compound & case & functional & remark & result \\
\hline
electron-impact ion-pair formation of N⁺ and O⁻ from gas-phase NO & - & B2GP-PLYP-D3(BJ)//ωB97X-D3(BJ) & not checked against measurements & thermochemical threshold energy at 0 K 19.50 eV \\
H2O2 adsorbed on hydroxylated monoclinic ZrO2(-111), with 4.5 bridging OH per nm² & coverage 0.75 per nm², reacted: split into O2H (on Zr) and H (on O), 1 O-H bond opened & HSE06-D3//r2SCAN+rVV10 & not checked against measurements; other products may be lower & reactive adsorption energy from the gas (negative if exothermic) -1.47 eV \\